Simulation summary

BiTe2Br4 [P-1, no. 2], sheet, 2L / rVV10 / conduction band minimum below the vacuum level 5.7 eV